Calculated properties

With r2SCAN, we obtain for CuHg2BS4 [I-4] a ν of the strongest IR band of 573 cm⁻¹, an integrated molar absorption coefficient of the strongest IR band of 1361 km/mol, a total integrated IR intensity of 2929 km/mol and a highest LO frequency of the IR-active modes of 613 cm⁻¹. With r2SCAN+rVV10 and r2SCAN, we obtain for Cu2MgSiTe4 [I-42m] a ν of the strongest IR band of 244 cm⁻¹, an integrated molar absorption coefficient of the strongest IR band of 563 km/mol, a total integrated IR intensity of 1321 km/mol and a highest LO frequency of the IR-active modes of 370 cm⁻¹. With r2SCAN+rVV10 and r2SCAN, we obtain for Tl2AgI3 [R-3] a ν of the strongest IR band of 55 cm⁻¹, an integrated molar absorption coefficient of the strongest IR band of 166 km/mol, a total integrated IR intensity of 436 km/mol and a highest LO frequency of the IR-active modes of 134 cm⁻¹. Calculations on Mg3(AsO4)2 [P2_1/c] with r2SCAN yield a ν of the strongest IR band of 866 cm⁻¹, an integrated molar absorption coefficient of the strongest IR band of 836 km/mol, a total integrated IR intensity of 6603 km/mol and a highest LO frequency of the IR-active modes of 951 cm⁻¹. With r2SCAN, we obtain for Sm2O2S [P-3m1] a ν of the strongest IR band of 361 cm⁻¹, an integrated molar absorption coefficient of the strongest IR band of 1852 km/mol, a total integrated IR intensity of 3772 km/mol and a highest LO frequency of the IR-active modes of 544 cm⁻¹. Calculations on SrB2C2 [I4/mcm] with r2SCAN yield a ν of the strongest IR band of 1073 cm⁻¹, an integrated molar absorption coefficient of the strongest IR band of 10487 km/mol, a total integrated IR intensity of 12301 km/mol and a highest LO frequency of the IR-active modes of 1220 cm⁻¹. With r2SCAN, we obtain for K2ZnF4 [I4/mmm] a ν of the strongest IR band of 196 cm⁻¹, an integrated molar absorption coefficient of the strongest IR band of 380 km/mol, a total integrated IR intensity of 1264 km/mol and a highest LO frequency of the IR-active modes of 478 cm⁻¹. With r2SCAN+rVV10 and r2SCAN, we obtain for Ga4GeSb2Se [I-42m] a ν of the strongest IR band of 227 cm⁻¹, an integrated molar absorption coefficient of the strongest IR band of 298 km/mol, a total integrated IR intensity of 1250 km/mol and a highest LO frequency of the IR-active modes of 271 cm⁻¹. Calculations on GaAl3O6 [P-1] with r2SCAN yield a ν of the strongest IR band of 623 cm⁻¹, an integrated molar absorption coefficient of the strongest IR band of 1392 km/mol, a total integrated IR intensity of 7372 km/mol and a highest LO frequency of the IR-active modes of 911 cm⁻¹. Calculations on spinel Y2MgS4 [Fd-3m] with r2SCAN yield a ν of the strongest IR band of 201 cm⁻¹, an integrated molar absorption coefficient of the strongest IR band of 2137 km/mol, a total integrated IR intensity of 3591 km/mol and a highest LO frequency of the IR-active modes of 370 cm⁻¹. Calculations on Ge3P4 [P-43m] with r2SCAN yield a ν of the strongest IR band of 371 cm⁻¹, an integrated molar absorption coefficient of the strongest IR band of 1316 km/mol, a total integrated IR intensity of 1451 km/mol and a highest LO frequency of the IR-active modes of 386 cm⁻¹. With r2SCAN, we obtain for Ba3GeO5 [P-43m] a ν of the strongest IR band of 695 cm⁻¹, an integrated molar absorption coefficient of the strongest IR band of 1879 km/mol, a total integrated IR intensity of 5440 km/mol and a highest LO frequency of the IR-active modes of 742 cm⁻¹.